Computed values

Formula  Space group  Theory  Result
In5Ga2AsSb6  Cm  HSE06  calculated gap between filled and empty levels 0.025 eV
trigonal RuRhCoAl3  #156  PBEsol  density of states within about 0.2 eV of the Fermi level 0.244 states/eV per atom; shear modulus (Hill average) 124.6 GPa; Young's modulus (Hill average) 311.9 GPa; elastic constant C11 377.9 GPa; elastic constant C12 125.6 GPa; elastic constant C13 121.0 GPa